{"compound": "neltnerite (CaMn6SiO12)", "method": "r2SCAN + spin-orbit coupling", "magnetocrystalline anisotropy coefficient [MJ/m³]": -0.31, "magnetic anisotropy energy (MAE) [meV per magnetic atom]": -0.069}